DFT results

SnF4 (space group C2/c), at 3 GPa by rVV10 => lowest zone-center optical phonon frequency (negative if imaginary) 109.9 cm^-1
CsCdAs3O6 (space group R3) by MACE-MPA-0 (machine-learned potential) => lowest zone-center optical phonon frequency (negative if imaginary) 54.09 cm^-1
Ta₂Nb₃Pt (space group #65) by DFT-PBEsol => lowest zone-center optical phonon frequency (negative if imaginary) 88.81 cm^-1
CaMnAu₂ (space group #225) by SevenNet-l3i5 (machine-learned potential) => lowest zone-center optical phonon frequency (negative if imaginary) 49.88 cm^-1
CoPt₂Zn (space group #99) by DFT-PBEsol => lowest zone-center optical phonon frequency (negative if imaginary) 82.93 cm^-1
C₁₄H₉I (space group #62), at 1.5 GPa by r²SCAN+D3(BJ) => lowest zone-center optical phonon frequency (negative if imaginary) 21.43 cm^-1
ZnBi₂PbO₆ (space group #146) by MACE-MPA-0 (machine-learned potential) => lowest zone-center optical phonon frequency (negative if imaginary) 40.84 cm^-1
TiPt₂Al (space group #123) by vdW-DF3-opt2 => lowest zone-center optical phonon frequency (negative if imaginary) 77.60 cm^-1
Mg₂ScAg (space group #139) by PET-OMat-S (machine-learned potential) => lowest zone-center optical phonon frequency (negative if imaginary) 53.74 cm^-1
CaNiBr₆ (space group #148) by DFT-PBEsol => lowest zone-center optical phonon frequency (negative if imaginary) 48.56 cm^-1
MnFe2Si3 (space group Cmmm) by DFT-HSE06 (remark: doubtful) => lowest zone-center optical phonon frequency (negative if imaginary) 199.3 cm^-1
NbSi₅C₆ (space group #115) by GFN1-xTB (tight binding) => lowest zone-center optical phonon frequency (negative if imaginary) 108.7 cm^-1